First-principles data

Q: What does DFT-r2SCAN give for a Ge dangling bond (backed by three Ge) near the interface of GeO2 on Ge(001) (0.8 Å into the Ge from interface 1) (remark: one site in one model; one charge is only metastable; the same calculation in HSE06 failed its lab check on Si and SiC)?
A: The transition level above valence band of Ge (0/-1) is -0.14 eV.